{"compound": "clean TiN(100)", "system": "reaction HfCl4 → HfCl3* + Cl* at a full inhibitor layer of acetylacetone (enol) (bound by Hacac → C5H7O2* + ½ H2; 3.4 per nm²), less one molecule per cell,, 1.78 nm² of surface per supercell", "method": "r²SCAN+rVV10", "QTAIM charge of the reacting Ti atom at the transition state [e]": 1.88, "QTAIM charge of the reacting N atom at the transition state [e]": -1.85, "QTAIM charge of the reacting Hf atom at the transition state [e]": 2.50, "QTAIM charge of the reacting Cl atom at the transition state [e]": -0.74}